DFT results

GaAs, Si–N defect pair (Si_Ga–N_As), charge -1, Cs symmetry / HSE06 at r2SCAN's lattice / bond length Si-N (at the defect, 64-site cell, one k-point) 1.720 Å